DFT results

SnBiSbTe4 [R3m], atomically thin sheet, 1 layer by rev-vdW-DF2 -> ΔH_f -0.2 eV atom⁻¹